free-standing (-111) slab of monoclinic (P21/c) Hf0.5Zr0.5O2 with 6 cation layers, Hf and Zr in alternate planes, with 2 H2O taken up on each face, doped with 2 La for Hf and 1 O vacancy per 44 Å² cell, dopants in the outermost cation layer at the face with the higher vacuum level before doping | r2SCAN+rVV10 (remark: not checked against measurements; includes a lasting rearrangement of the host) | average effective coordination number (ECN) of lanthanum atoms: 5.85 | avg. bond length (La): 2.395 angstrom | average atoms-in-molecules (AIM) charge on lanthanum: 2.16 e | closest La···La contact distance: 3.65 angstrom | minimum La–oxygen vacancy separation: 3.48 angstrom | average change in bond vectors far from the dopants: 0.01 angstrom